We ran r2SCAN+rVV10 on orthorhombic Pca2_1 Hf₀.₅Zr₀.₅O₂ with Y and Ge on 12.5% and 6.25% of the cation sites and compensating V_O on 3.12% of the O sites (fully relaxed, one Hf₁₃Zr₁₃Y₄Ge₂O₆₂ special quasirandom structure (SQS), single-domain, x_1 along the long axis and x_3 along P, with P referenced to fluorite) (remark: not checked against measurements; functionals disagree widely) and found that its piezoelectric constant d33 is -2.7 pm/V and its piezoelectric constant d33,f of a clamped film (along c) is -3.34 pm/V.

When wurtzite AlN with 8.33% Zn and 4.17% V on the cation sublattice (single-domain, fully relaxed Al₄₂Zn₄V₂N₄₈ supercell, one special quasi-random structure) is calculated with DFT-r2SCAN (remark: the same calculation in r2SCAN+rVV10 missed its lab check), the piezoelectric constant d33 is 5.0 pm/V, the piezoelectric constant d31 is -2.1 pm/V, the piezoelectric constant d15 is -2.4 pm/V and the piezoelectric constant d33,f of a clamped film (along c) is 3.80 pm/V.